We ran GW (G0W0 from r2SCAN) on Na2MnSnS4 (#82) (with the lattice vectors of Na2MnSnSe4) and found that its calculated band gap is 2.74 eV. Measurements on unstrained NaSn0.5Mn0.5S2 (alloy, trigonal, R-3m) find a band gap of 0.7 eV.

When RbKTe (#129) is calculated with HSE06, the calculated band gap is 2.62 eV.

We ran N12-SX on In2TaNbO8 (P2) (+1.5% biaxial strain in the (010) plane, other dimensions held) and found that its calculated band gap is 4.95 eV.

We ran rSCAN on ordered SrAuP0.5As0.5 (#187) and found that its calculated band gap is 0.00 eV.

When TiAlO3 (#148) ((0001) plane strained biaxially by -0.5%) is calculated with GAM, the calculated band gap is 0.00 eV.

When ordered LaZn0.5Hg0.5HfAs3 (#6) is calculated with HSE06, the calculated band gap is 0.00 eV.

When MoRh3Zn2 (#123) is calculated with LDA, the calculated band gap is 0.00 eV.

We ran HSE06 on ZnBeSe2 (#122) (sheared by +3% between the [110] and [001] axes) and found that its calculated band gap is 3.51 eV.